Formula; System; Functional; Remark; Result
methylated amorphous SiO2 with 2.8 Si-CH3/nm² and 1.4 OH/nm² (model of SiOCH); thiophene adsorbed, 1.45 nm² supercell; r2SCAN+rVV10; "one patch of a glass that a learned potential made; the slab may have a lower form"; "d(C_ads–H_surf), shortest 2.64 angstrom; Bader charge of the adsorbate 0.03 e"
elementary step Me-amd_ads + H2O_ads → HMe-amd_ads + OH_ads on the (111) facet of Ni; HMe-amd: N,N'-dimethylacetamidine, Me-amd: N,N'-dimethylacetamidinate; r2SCAN+rVV10//rev-vdW-DF2; the same calculation in rev-vdW-DF2 missed its lab check; reaction barrier referenced to the separately adsorbed reactants 0.37 eV
gas-phase dissociation InPhCl2⁺ → InCl2⁺ + Ph; -; ωB97M-V//ωB97X-D3(BJ); not checked against measurements; reaction energy for dissociation at 0 K 1.94 eV
intermediate of the gas-phase oxidative addition Ru(dmbd)(CO)2 + CH4 → RuH(dmbd)(CH3)(CO)2; "singlet, with both the old and the new bonds; dmbd: 2,3-dimethylbutadiene"; ωB97M-V//ωB97X-D3(BJ); not checked against measurements; relative enthalpy at 298 K (vs. separated reactants) -27.6 kJ/mol